Ag (+1.5% biaxial strain in the (111) plane) was studied in optB86b-vdW, where its density of states within about 0.2 eV of the Fermi energy equals 0.270 states/eV per atom, its average Fermi velocity equals 14.08 10⁵ m/s, its polarization-averaged intraband plasma energy equals 9.087 eV, its ħω_p,ab equals 9.054 eV, its bare c-axis plasma frequency ω_p,c equals 9.152 eV and its direction-averaged ρλ equals 8.545 10⁻¹⁶ Ω m². Experimentally, unstrained Ag (Fm-3m) has a plasma energy of 9.2 eV (optical constants).

Cu3Au-type Pt₃Ni was studied in r2SCAN meta-GGA (remark: doubtful), where its total magnetic moment per atom equals 0.45 μ_B/atom.

ZrNaCsF₆ (P312) was studied in PET-MAD-S 1.6 (machine-learned potential), where its formation enthalpy equals -3.67 eV per atom.

Ti2CoIr3 (R-3m) was studied in AM05, where its density of states within about 0.2 eV of the Fermi energy equals 1.292 states/eV per atom.

AlCu₃Ba₂ (Cm) was studied in PET-MAD-S 1.6 (machine-learned potential), where its volume per atom equals 25.3 Å³ per atom.

PbSn₄SeTe₄ (R3m) was studied in r²SCAN+rVV10 (remark: doubtful: the gap is so narrow that the bands may be inverted), where its hole effective mass (harmonic mean over directions) equals 0.055 m_e.

Nb3CuAu2Zn6 (Cmmm) (-2.4% uniaxial strain along [010]) was studied in vdW-DF2, where its volume per atom equals 17.2 Å³ per atom.

Cd₄MgS₅ (I-4) was studied in PET-OMAD-S+D3(BJ) (machine-learned potential), where its isotropic shear modulus μ (Hill approximation) equals 15.57 GPa, its isotropic Young's modulus in the Voigt–Reuss–Hill (VRH) scheme equals 43.18 GPa, its elastic constant C11 equals 80.29 GPa, its elastic constant C12 equals 52.84 GPa, its elastic constant C13 equals 58.17 GPa and its elastic constant C33 equals 74.56 GPa.

Within DFT (PBEsol), Al₂PSb (R3m) (at 3 GPa) (remark: doubtful: the gap is so narrow that the bands may be crossed or inverted) is found to have a computed E_g of 0.12 eV.

Within r2SCAN meta-GGA, Heusler GaRu₂Nb (on the lattice of NbRu2Al) is found to have a density of states within about 0.2 eV of the Fermi energy of 0.045 states/eV per atom.

Co₄La₂SbAs₃ (Amm2) was studied in PBEsol+SOC, where its density of states within about 0.4 eV of the Fermi energy equals 0.747 states/eV per atom, its maximum spin magnetic moment on a single atom equals 0.822 μ_B and its largest orbital moment magnitude on any atom equals 0.063 μ_B.

ZnRu₆Si (P4/mmm) was studied in PET-OMat-S (machine-learned potential), where its K_0 equals 245 GPa.

Within HSE06 hybrid DFT, MoW₂Si (Ama2) (on the lattice of V2MoSi) is found to have a computed E_g of 0.00 eV.

Within r2SCAN meta-GGA, MgHg4Se5 (I-4m2) is found to have a ρ_calc of 7.027 g/cc, a mean nearest-neighbour (NN) spacing of 2.647 Å, an a-axis lattice constant of 4.352 Å, a c of 30.48 Å and a Se-site bond length averaged over the 4 nearest neighbours of 2.657 Å.

Within HSE06 hybrid DFT, Ag₂PtNiO₄ (P2/m) (+3% uniaxial strain along [010], other dimensions held) is found to have a computed E_g of 1.88 eV.

CoCa₃C₄ (C2/m) (+0.5% biaxial strain in the (100) plane) was studied in r2SCAN meta-GGA, where its frequency of the lowest Γ-point optical mode (negative values denote imaginary frequencies) equals 79.13 cm⁻¹.

Mo₂O₂IBr₃ (P1) was studied in PBEsol+DMFT, where its highest long-lived on-site d-electron moment in the paramagnetic (PM) phase equals 1.110 μ_B, its largest instantaneous d-shell magnetic moment equals 1.974 μ_B and its QP mass enhancement equals 2.411.

Within HSE06 hybrid DFT, Zn₂SnCdTe₄ (I-4) is found to have a computed lowest direct bandgap of 1.837 eV and a hole effective mass (harmonic mean over directions) of 0.469 m_e.

Within HISS+SOC, cubic WO₃ (+6.75% shear strain between [001] and [110]) (remark: without LO-TO splitting) is found to have a highest phonon wavenumber at q = 0 (without LO–TO splitting) of 646 cm⁻¹.

YTeF (P6₃mc) was studied in PBEsol+D3(BJ), where its volume per atom equals 22.6 Å³ per atom.

Within r²SCAN+rVV10, Fr2MnI2Cl4 (I4/mmm) (-0.5% biaxial strain in the (001) plane) is found to have a maximum spin magnetic moment on a single atom of 3.489 μ_B, a ΔE vs. the undeformed cell of 0.223 meV per atom and a mean in-plane normal stress in the tension-positive convention of -0.218 GPa.

Within r2SCAN meta-GGA, Pb₃RhLa (I4mm) is found to have a volume per atom of 27.7 Å³ per atom.

Within SevenNet-l3i5 (machine-learned potential), HfZr2Al (P4/mmm) is found to have a volume per atom of 20.9 Å³ per atom.

NaCl-type BaO was studied in DFT-LDA, where its total energy with respect to the P63/mmc structure equals 3.88 meV per atom.

Ag₂BaSiS₃Se (P1) was studied in r²SCAN+SOC, where its volume per atom equals 24.0 Å³ per atom.

Within MS2, Al₃VZr₂ (R-3m) (-1.2% uniaxial strain along [0001]) is found to have a density of states within about 0.2 eV of the Fermi energy of 0.758 states/eV per atom, a spin polarisation near the Fermi level of -6.45 % and a maximum spin magnetic moment on a single atom of 1.103 μ_B.

Within r2SCAN meta-GGA, MoN₂ (P6₃/mmc) (at 2.5 GPa) is found to have an a-axis lattice constant of 2.907 Å, a c of 7.715 Å, a ρ_calc of 7.293 g/cc, a mean nearest-neighbour (NN) spacing of 1.614 Å, a shortest bond length from Mo to its first coordination sphere of 2.086 Å and a d_max from Mo to its first coordination shell of 2.086 Å.

NiMnF₆ (R-3) was studied in revPBE0, where its computed E_g equals 4.58 eV.

Within DSH, ZnSiN₂ (R3m) (at 2.5 GPa) is found to have a computed E_g of 2.36 eV.

Within DFT (PBEsol), IrRuSc₂ (P4/mmm) is found to have a θ_D from elastic constants of 364.9 K.

Within HSE06 hybrid DFT, HfAuAgLi₂S₄ (I222) is found to have a computed lowest direct bandgap of 2.921 eV.

Within DFT (PBEsol), Ce₂N₂Te (P-3m1) is found to have a volume per atom of 19.7 Å³ per atom.